Computed values

When MgCd3Te3Se (space group R3m) is calculated with HSE06, the formation energy per atom is -0.74 eV per atom.
We ran LAK on Au1 Ga6 La1 (space group P4/mmm, no. 123) (remark: doubtful: it includes the strain energy of another functional's geometry) and found that its formation energy per atom is -0.42 eV per atom.
We ran r2SCAN on Al5InSb6 (space group P31m) and found that its formation energy per atom is -0.24 eV per atom.
When Al2 Mn1 Pd1 (space group P4/mmm, no. 123) is calculated with r2SCAN (remark: doubtful: it includes the strain energy of another functional's geometry), the formation energy per atom is -0.59 eV per atom.